Simulation summary

We ran PBEsol on r2SCAN geometries on Zn migration by the vacancy mechanism in OsAl (space group Pm-3m) (on Os's site, paired with a vacancy of Os, rich limits set by the pure elements or spontaneous vacancies, ignoring other compounds) (remark: the same calculation in r2SCAN missed its lab check; an upper bound; diffusion in real samples may be far faster) and found that its activation energy of diffusion with equilibrium vacancies (Os-rich) is 4.27 eV and its activation energy of diffusion with equilibrium vacancies (Al-rich) is 3.56 eV.

When Co diffusing by the vacancy mechanism in orthorhombic IrSi (iridium silicide) (space group Pnma) (Ir sublattice, paired with V_Ir, lattice parameters b < a < c, rich limits at the elemental references or the onset of spontaneous vacancy formation, other compounds not considered) is calculated with PBEsol on r2SCAN geometries (remark: the same calculation in r2SCAN missed its lab check; diffusion in real samples may be far faster), the activation energy of diffusion with equilibrium vacancies (Ir-rich) is 4.64 eV and the activation energy of diffusion with equilibrium vacancies (Si-rich) is 3.18 eV.